Simulation summary

At the PBEsol level, tetragonal Rh8Ge (space group I4/mmm, #139) (+3% biaxial strain parallel to (110), zero out-of-plane strain) shows an electronic DOS in a window of about ±0.2 eV centered on the Fermi energy of 1.581 states/eV per atom, a strain energy per atom of 40.29 meV/atom and an avg. in-plane stress (+ = tension) of 14.51 GPa.
According to WC, PtCu3 (space group P4/nmm) has an electronic DOS in a window of about ±0.2 eV centered on the Fermi energy of 0.498 states/eV per atom.
At the MS1 level, tetragonal CuCdGe2As4 (space group I-4, #82) (+1.2% biaxial strain parallel to (001)) (remark: doubtful: the average over energy may be far from the value at the Fermi level itself, and can even change the other way) shows an electronic DOS in a window of about ±0.2 eV centered on the Fermi energy of 0.471 states/eV per atom.
According to PBEsol, MgZr2Mo (space group P4/mmm) has an electronic DOS in a window of about ±0.2 eV centered on the Fermi energy of 0.935 states/eV per atom and a Fermi-surface average of v_F of 3.318 10⁵ m/s.
At the r2SCAN+rVV10 level, rhombohedral Sc2Rh4ZnIn (space group R-3m, #166) shows an electronic DOS in a window of about ±0.2 eV centered on the Fermi energy of 0.317 states/eV per atom.
According to BLYP, trigonal Co4CuIn3 (space group P3m1, #156) has an electronic DOS in a window of about ±0.2 eV centered on the Fermi energy of 1.198 states/eV per atom, a DOS spin polarization near E_F of -63.64 % and a largest local magnetic moment (spin contribution) of 1.612 μB.
At the PBEsol level, hexagonal Y3Cu2In3 (space group P-62m, #189) shows an electronic DOS in a window of about ±0.2 eV centered on the Fermi energy of 0.602 states/eV per atom.
At the PBEsol level, tetragonal La2Ru2PbSi (space group P4mm, #99) shows an electronic DOS in a window of about ±0.2 eV centered on the Fermi energy of 0.846 states/eV per atom.
At the HSE06 level, trigonal ZrWSe2Te2 (space group P-3m1, #164) shows an electronic DOS in a window of about ±0.2 eV centered on the Fermi energy of 0.283 states/eV per atom.
At the PBEsol level, monoclinic V3Nb7 (space group C2/m, #12) shows an electronic DOS in a window of about ±0.2 eV centered on the Fermi energy of 1.582 states/eV per atom, an arithmetic mean of the Voigt and Reuss shear moduli of 28.23 GPa, a Hill-averaged Young's modulus of 80.52 GPa, a ν (Hill average) of 0.426, a speed of sound (longitudinal, polycrystalline) of 5.172 km/s and a speed of sound (shear waves, polycrystal) of 1.853 km/s.
At the LDA level, tetragonal MnMo7 (space group P4/mmm, #123) (-0.8% biaxial strain parallel to (100)) shows an electronic DOS in a window of about ±0.2 eV centered on the Fermi energy of 0.884 states/eV per atom, a DOS spin polarization near E_F of 7.49 % and a largest local magnetic moment (spin contribution) of 0.345 μB.
According to r2SCAN, TiBiO3 (space group Pm-3m) has an electronic DOS in a window of about ±0.2 eV centered on the Fermi energy of 0.502 states/eV per atom.
According to PBEsol, monoclinic Zr2Ta2C3 (space group C2/m, #12) (pressure: 1.5 GPa) has an electronic DOS in a window of about ±0.2 eV centered on the Fermi energy of 0.287 states/eV per atom.
At the LDA level, orthorhombic YNiAl2 (space group Cmcm, #63) shows an electronic DOS in a window of about ±0.2 eV centered on the Fermi energy of 0.473 states/eV per atom.
According to r2SCAN, hexagonal WC (space group P-6m2) (+3% uniaxial strain along [11-20], other dimensions held) has an electronic DOS in a window of about ±0.2 eV centered on the Fermi energy of 0.138 states/eV per atom, a strain energy per atom of 19.74 meV/atom and a uniaxial stress (+ tensile, − compressive) of 19.67 GPa.
At the LDA level, monoclinic MoTiSe4 (space group C2/m, #12) shows an electronic DOS in a window of about ±0.2 eV centered on the Fermi energy of 0.641 states/eV per atom.
At the r2SCAN level, cubic TiPtNiMg (space group F-43m, #216) shows an electronic DOS in a window of about ±0.2 eV centered on the Fermi energy of 0.719 states/eV per atom and a Fermi-surface average of v_F of 3.983 10⁵ m/s.
According to HSE06, Sn3Se4 (space group C2/m) has an electronic DOS in a window of about ±0.2 eV centered on the Fermi energy of 0.317 states/eV per atom.
According to PBEsol+D3(BJ)+SOC, hexagonal Na4SrCS (space group P-6m2, #187) has an electronic DOS in a window of about ±0.2 eV centered on the Fermi energy of 0.223 states/eV per atom.
According to optB88-vdW, Cu3SbSe4 (space group I-42m) (+1% uniaxial strain along [001]) has an electronic DOS in a window of about ±0.2 eV centered on the Fermi energy of 0.311 states/eV per atom.
At the PBEsol level, LuPd5Al2 (space group I4/mmm) shows an electronic DOS in a window of about ±0.2 eV centered on the Fermi energy of 0.250 states/eV per atom.
According to HSE06, trigonal HfWNbC3 (space group P3m1, #156) (in the TiWNbC3 lattice) has an electronic DOS in a window of about ±0.2 eV centered on the Fermi energy of 0.243 states/eV per atom.
According to AM05, tetragonal TiIr (+0.8% axial strain in the [110] direction) has an electronic DOS in a window of about ±0.2 eV centered on the Fermi energy of 0.991 states/eV per atom and a Fermi-surface average of v_F of 4.205 10⁵ m/s.
At the r2SCAN level, hexagonal FeAl6Ge2 (space group P-62m, #189) shows an electronic DOS in a window of about ±0.2 eV centered on the Fermi energy of 0.287 states/eV per atom, an arithmetic mean of the Voigt and Reuss shear moduli of 47.27 GPa, a Hill-averaged Young's modulus of 120.8 GPa, a second-order elastic constant C11 of 171.3 GPa, a second-order elastic constant C12 of 75.41 GPa and a second-order elastic constant C13 of 45.30 GPa.
According to LDA, Pd2AuIn (space group P4/mmm) has an electronic DOS in a window of about ±0.2 eV centered on the Fermi energy of 0.170 states/eV per atom and a Fermi-surface average of v_F of 6.552 10⁵ m/s.
According to GAM, trigonal PtCu5In4 (space group P3m1, #156) (in the PtCu5Al4 lattice) has an electronic DOS in a window of about ±0.2 eV centered on the Fermi energy of 0.314 states/eV per atom.
According to TM, monoclinic AgSnGe2Te4 (space group P2/m, #10) (under uniaxial strain of +1.5% in the [010] direction, other dimensions fixed) has an electronic DOS in a window of about ±0.2 eV centered on the Fermi energy of 0.465 states/eV per atom.
According to PBEsol, cubic Cs2RbAgF6 (space group Fm-3m, #225) (in the Cs2RbCuF6 lattice) (remark: doubtful: a missing or small moment may come from starting with too little spin, or none) has an electronic DOS in a window of about ±0.2 eV centered on the Fermi energy of 0.884 states/eV per atom.
At the TM level, orthorhombic PtSn4 (space group Ccce, #68) (strained +1.5% in shear between [010] and [001]) shows an electronic DOS in a window of about ±0.2 eV centered on the Fermi energy of 0.315 states/eV per atom.
At the HSE06 level, orthorhombic Sn5C4O (space group Immm, #71) shows an electronic DOS in a window of about ±0.2 eV centered on the Fermi energy of 0.118 states/eV per atom.
At the r2SCAN level, tetragonal ordered BaIn2.5Al1.5 (space group P-4m2, #115) (+1.5% biaxial strain parallel to (001)) (remark: doubtful) shows an electronic DOS in a window of about ±0.2 eV centered on the Fermi energy of 0.325 states/eV per atom.
At the PBEsol level, rhombohedral V2CrMn3 (space group R-3m, #166) shows an electronic DOS in a window of about ±0.2 eV centered on the Fermi energy of 1.787 states/eV per atom.